formula	space group	case	functional	remark	result
Sr2Cr3As2O2	I4/mmm	Si at infinite dilution	r2SCAN meta-GGA	it replaces As; with a chemical potential of -1.06 eV for the replaced atom	dissolution energy from the elemental solute 0.37 eV
(101)-oriented zircon thorium germanate surface	-	Th-terminated, with 2 O beneath, from the bulk band edges	HSE06 hybrid DFT	-	EA 0.20 eV
LaNiC2 (lanthanum nickel carbide)	Amm2	neutral missing nickel atom (v_Ni), Ni-rich conditions	r2SCAN meta-GGA	-	E_form 1.51 eV
KLiYF5 (KLYF)	P2_1/c	small electron polaron	r2SCAN meta-GGA	-	energy gain of the trapped state over the delocalized state 0.84 eV; level position below the CBM 2.54 eV; structural distortion energy ΔE_dist 1.70 eV
Ba3Ta4O12	Im-3m	neutral Ta vacancy, Ta-rich	r2SCAN meta-GGA	-	E_form 2.26 eV
orthorhombic barium indate	-	indium-on-barium antisite (In_Ba)	DD-RSH-CAM	further charges may be stable	(-1/+1) thermodynamic transition level above the valence band edge 3.00 eV; (-1/+1) thermodynamic transition level below the conduction band edge 0.27 eV
(011)-oriented La3BiO7 surface	Cmcm	O-terminated, with 2 O beneath	r2SCAN meta-GGA	-	surface energy per unit area 0.80 J m-2
ZrS3 (zirconium trisulfide)	P2_1/m	fluorine replacing sulfur (F_S), on the 2e position, fractional coordinates 0.74, 0.25, 0.45	r2SCAN+rVV10 with HSE06 band edges	-	(0/+1) thermodynamic transition level above the valence band edge 1.86 eV; (0/+1) thermodynamic transition level below the conduction band edge 0.12 eV
monoclinic hafnium oxide	-	pair made of titanium replacing hafnium and interstitial oxygen (Ti_Hf–O_i)	PBE0	-	binding energy (isolated defects minus complex) for (Ti_Hf–O_i)^•• from Ti_Hf^× + O_i^•• 0.46 eV; binding energy (isolated defects minus complex) for (Ti_Hf–O_i)^• from Ti_Hf^× + O_i^• 0.34 eV; binding energy (isolated defects minus complex) for (Ti_Hf–O_i)^× from Ti_Hf^× + O_i^× 0.06 eV; binding energy (isolated defects minus complex) for (Ti_Hf–O_i)′′ from Ti_Hf^× + O_i′′ 0.29 eV; binding energy (isolated defects minus complex) for (Ti_Hf–O_i)′′′ from Ti_Hf′ + O_i′′ -0.06 eV; binding energy (isolated defects minus complex) for (Ti_Hf–O_i)′′′′ from Ti_Hf′′ + O_i′′ -0.30 eV
Mg0.886Cd0.114Se	F-43m	random substitutional alloy	r2SCAN+rVV10	-	mean nearest-neighbour Cd–Se distance 2.64 angstrom; mean nearest-neighbour Mg–Se distance 2.57 angstrom
DyNbO4	I41/a	interstitial H	DD-RSH-CAM	4f levels left out	(0/+1) thermodynamic transition level above the valence band edge 4.79 eV; (0/+1) thermodynamic transition level below the conduction band edge 1.83 eV; (-1/0) thermodynamic transition level above the valence band edge 5.12 eV; (-1/0) thermodynamic transition level below the conduction band edge 1.50 eV
(011)-oriented CaNiPt surface	Imma	terminated by half a plane of Pt, with Ca beneath	r2SCAN meta-GGA	-	perpendicular relaxation of the outermost platinum atoms away from the slab's central plane -0.14 angstrom
(110)-oriented Ag2Al2Se3S surface	C2	Ag-terminated, with Se beneath, from the bulk band edges	HSE06 hybrid DFT	-	EA 3.71 eV
pucherite (bismuth vanadate)	-	interstitial vanadium	r2SCAN with HSE06 band edges	further charges may be stable	emission linewidth at 300 K for hole capture by the +3 charge state 0.61 eV
(0001)-oriented Ca4Ag3Sn surface	R-3m	Ca-terminated, with Sn beneath	r2SCAN meta-GGA	-	E_vac − E_F 2.23 eV
diamond cubic silicon	-	substitutional tin (Sn_Si), at the allowed chemical potentials that minimize its formation energy	r2SCAN with HSE06 band edges	-	defect formation energy ΔH_D,q (q = 0, E_F = E_V) 0.66 eV
(100)-oriented NiV2O6·4H2O surface	C2/c	O-terminated, with VH beneath	r2SCAN+U	-	mean in-plane tensile surface stress 1.2 N/m
Sc2O3 (scandium oxide)	Ia-3	zinc–vacancy pair moving on the scandium sublattice, bixbyite, q = -4	r2SCAN meta-GGA	The guest and the vacancy have formal charges of one sign, so they may repel, and be kept together only by the definition	energy barrier for three-dimensional migration 2.29 eV; maximum E_saddle among steps that move the dopant 1.43 eV
V2O5 (vanadium pentoxide)	C2/m	hydrogen at an interstitial site (H_i), chemical potential limit: equilibrium with host decomposition phases	r2SCAN+rVV10 with HSE06 band edges	-	defect formation energy ΔH_D,q (q = 0, E_F = E_V) 0.42 eV
(110)-oriented V7Ga surface	I4/mmm	terminated by 4 V, with V3Ga beneath	r2SCAN meta-GGA	-	E_vac − E_F 3.81 eV
(111)-oriented Au4Al surface	P2_13	terminated by 3 Au, with 3 Au and Al beneath	r2SCAN meta-GGA	-	E_vac − E_F 5.02 eV
Sc4Ru3Al	R-3m	(10-11) surface, ending in half a plane of Al over Sc	r2SCAN meta-GGA	-	mean in-plane tensile surface stress 1.6 N/m
monoclinic gallium oxide	-	pair made of germanium replacing gallium and titanium replacing gallium (Ge_Ga–Ti_Ga)	HSE06 hybrid DFT	-	defect magnetic moment μ in the q = +2 state 0 μB; defect magnetic moment μ in the q = +1 state 1 μB
Na3BS3 (sodium orthothioborate)	C2/c	(001)-oriented surface, terminated by half a plane of Na, with BS3 beneath, from the bulk band edges	HSE06 hybrid DFT	-	EA 0.82 eV
Mg3SeS2	Immm	interstitial selenium (Se_i), at the allowed chemical potentials that minimize its formation energy	r2SCAN with HSE06 band edges	-	midgap formation energy 2.52 eV
CaGe2O5	P-1	N on O's site, site 2i at 0.38 0.23 0.07, in the growth that favours it most	r2SCAN with HSE06 band edges	-	defect formation energy ΔH_D,q (q = +3, E_F = E_V) -0.01 eV; defect formation energy ΔH_D,q (q = +2, E_F = E_V) 0.59 eV; defect formation energy ΔH_D,q (q = 0, E_F = E_V) 3.13 eV; defect formation energy ΔH_D,q (q = -1, E_F = E_V) 5.14 eV
Sc3SiS2	Immm	-	r2SCAN meta-GGA	-	E_form -1.70 eV atom⁻¹
Ca4LaO(BO3)3 (lanthanum calcium oxyborate)	Cm	missing oxygen atom (v_O), Wyck. 2a, frac. coords. 0.17 0 0.08, most defect-favoring growth limit	r2SCAN with HSE06 band edges	-	midgap formation energy 1.07 eV
Ta0.5V0.5B2	P6/mmm	random substitutional alloy	r2SCAN meta-GGA	-	mixing enthalpy ΔH_mix 13.0 meV atom⁻¹; ΔH_mix/[x(1 − x)] 0.156 eV per shared site; D_calc 8.95 g/cm³; unit-cell volume increase over the Vegard value 1.0 %
Ca0.762Ba2.238SnO	Pm-3m	random substitutional alloy	r2SCAN+rVV10	HSE06's gap comes out narrower than the semilocal one, so one of them is wrong	mean nearest-neighbour Ba–O distance 2.73 angstrom; mean nearest-neighbour Ca–O distance 2.45 angstrom
CdZnS2	P-4m2	Zn vacancy	r2SCAN with HSE06 band edges	further charges may be stable	emission FWHM at 300 K for electron capture in charge state -1 0.38 eV
LaPS	Pnma	missing lanthanum atom (v_La), 4c site (0.48, 0.25, 0.85), most favorable growth conditions for this defect	r2SCAN with HSE06 band edges	further charges may be stable	midgap formation energy 2.46 eV